compound & symmetry & case & theory & remark & result \\
\hline
Co3Ni5B4 & Amm2, no. 38 & - & DFT (PBE) & - & DOS within ~0.4 eV of EF 0.910 states/eV per atom; DOS spin polarization near EF -21.23 %; largest single-site spin moment (m_max) 0.632 μ_B \\
PbSi5C3Ge3 & P3m1, no. 156 & +1.5% uniaxial strain along [1-100] & r2SCAN meta-GGA & - & DOS within ~0.4 eV of EF 0.086 states/eV per atom \\
InAu2As2P & P3m1, no. 156 & - & DFT (PBEsol) & - & DOS within ~0.4 eV of EF 0.607 states/eV per atom \\
Mo3SnS4Se4 & Pmm2, no. 25 & -2.25% biaxial strain in the (010) plane & DFT-LDA & doubtful & DOS within ~0.4 eV of EF 0.248 states/eV per atom \\
VPtS2Se2 & P-3m1 & - & vdW-DF-cx & - & DOS within ~0.4 eV of EF 0.466 states/eV per atom; DOS spin polarization near EF 68.23 %; largest single-site spin moment (m_max) 1.278 μ_B \\
MgTi4O8 & R-3m, no. 166 & -0.8% biaxial strain in the (0001) plane & DFT (PBEsol) & - & DOS within ~0.4 eV of EF 0.336 states/eV per atom; strain energy 1.694 meV/atom; avg. in-plane stress (+ = tension) -2.743 GPa \\
Ca5Si3 & I4/mcm, no. 140 & - & DFT-LDA & doubtful & DOS within ~0.4 eV of EF 0.427 states/eV per atom \\
polarite (BiPd) & - & - & optB88-vdW & - & DOS within ~0.4 eV of EF 0.448 states/eV per atom \\